First-principles data

compound, symmetry, method, distance to the next valence band [eV]
Rb4H2ClF, No. 10, r²SCAN+rVV10, 0.43
BaPb3Ti4O12, No. 25, r2SCAN meta-GGA, 0.31
Rb2RhF5, No. 123, r2SCAN meta-GGA, 0.00
KPrSeS, No. 160, r²SCAN+rVV10, 0.00